DFT results

compound  space group  case  experiment  functional  remark  result
B2 CoGa  Pm-3m  uniaxial strain ∥ [111]: -1.6%  unstrained CoGa (B2, Pm-3m): a = 2.875 Å  GGA-PBE  -  unit-cell parameter a 2.874 Å; mass per unit volume 9.003 g/cm3; mean NN distance 2.455 Å; minimum first-shell distance around Co 2.455 Å; d_max from Co to its first coordination shell 2.500 Å; avg. transverse strain εT 0.399 %
wurtzite MgS  P63mc  -  -  MACE-MPA-0 (machine-learned potential)  -  lowest optical phonon frequency at Γ (imaginary shown as negative) 94.35 1/cm
Ti3VO8  C2/m  +0.75% biaxial strain in the (100) plane  -  GGA-PBEsol  -  magnetic moment per atom 0.08 Bohr magnetons per atom
BiIn2GaO6  R3  -  -  GGA-PBEsol  -  hole effective mass mh* harmonically averaged over directions 2.656 mₑ
NbSiC2  P63mc  -  -  GGA-PBE  -  density of states N(E) averaged over approximately EF ± 0.2 eV 0.407 states/eV per atom
Sr2TiNbO6  P4/mmm  -  -  GGA-PBE  -  density of states N(E) averaged over approximately EF ± 0.2 eV 0.210 states/eV per atom; G_VRH 98.72 GPa; Young's modulus (Voigt–Reuss–Hill average) 248.3 GPa; elastic stiffness c11 337.1 GPa; elastic stiffness c12 90.18 GPa; elastic stiffness c13 88.70 GPa
β-Zn2V2O7  C2/m  +1% biaxial strain in the (010) plane  -  GGA-PBEsol  doubtful  hole effective mass mh* harmonically averaged over directions 2.442 mₑ
NbWAl10  P312  biaxially strained by +3% in the (0001) plane  -  r²SCAN  -  density of states N(E) averaged over approximately EF ± 0.4 eV 0.287 states/eV per atom; total energy per atom referenced to zero strain 21.67 meV per atom; average in-plane normal stress (+ tensile, − compressive) 6.957 GPa
NbW3Se8  P-6m2  -  -  PBE+D3(BJ)  -  density of states N(E) averaged over approximately EF ± 0.4 eV 0.219 states/eV per atom
rock salt TiN  Fm-3m  biaxially strained by -3% in the (001) plane  -  MEAM (force field)  -  lowest optical phonon frequency at Γ (imaginary shown as negative) 382.1 1/cm
PbCd4S4Se  I-4m2  -  -  DFT-LDA  -  ΔHf -0.56 eV per atom
In4PAs2Sb  P3m1  P3m1 ordering, 10% unlike pairs  -  GGA-PBE  doubtful: it includes the strain energy of another functional's geometry  energy difference ΔE with respect to the P3m1 arrangement having 20% dissimilar-atom pairs 0.059 meV per atom